With GGA-PBEsol, we obtain for ferroelectric lithium niobate a one-third of the trace of the high-frequency dielectric tensor of 5.447, a n∞ (orientational average) of 2.334 and a refractive index difference ne − no of -0.040. Experimentally, it has an electronic permittivity of 4.5 (single crystal, at 1060 nm, square of refractive index at 1.06 um), a refractive index of 2.2 (average index) and a size of the birefringence of 0.09 (single crystal, at 589 nm).
Calculations on rutile TiO2 (P42/mnm) with GGA-PBEsol yield a one-third of the trace of the high-frequency dielectric tensor of 7.957 and a n∞ (orientational average) of 2.821. In experiments on TiO2 (P42/mnm), the electronic permittivity is 7.37 (rutile, weighted mean over directions) and the refractive index is 2.6 (rutile, single crystal, at 1000 nm).
Calculations on Sr2ZrTiO6 (I4/m) with r²SCAN yield a one-third of the trace of the high-frequency dielectric tensor of 4.841, a n∞ (orientational average) of 2.200 and a refractive index difference ne − no of 0.015.
With GGA-PBEsol, we obtain for monoclinic CsAg₂Cl₂I (P2₁/m) a one-third of the trace of the high-frequency dielectric tensor of 3.690 and a n∞ (orientational average) of 1.921.
With GGA-PBEsol, we obtain for tetragonal calcium gallium tantalum oxide (Ca₂GaTaO₆) (I4/m) a one-third of the trace of the high-frequency dielectric tensor of 4.566, a n∞ (orientational average) of 2.137 and a refractive index difference ne − no of 0.033.
Calculations on monoclinic YInSi₂O₇ (C2) with GGA-PBEsol yield a one-third of the trace of the high-frequency dielectric tensor of 3.380 and a n∞ (orientational average) of 1.838.
With GGA-PBE, we obtain for triclinic SiGe₃N₄O₂ (P1) a one-third of the trace of the high-frequency dielectric tensor of 3.935 and a n∞ (orientational average) of 1.984.
Calculations on rhombohedral ScInAlGaO₆ (R3) with GGA-PBEsol yield a one-third of the trace of the high-frequency dielectric tensor of 4.407, a n∞ (orientational average) of 2.099 and a refractive index difference ne − no of -0.077.